DFT results

- Pt (space group Fm-3m), under uniaxial tension along [100], all other stress components relaxed: r2SCAN (remark: a lower, probably false magnetic state was set aside; past the first instability in r2SCAN) shortest Pt–Pt bond length at peak stress among bonds present in the unstrained crystal 2.6 Å, max. Pt-Pt interatomic distance at max. stress (zero-strain neighbor list) 3.15 Å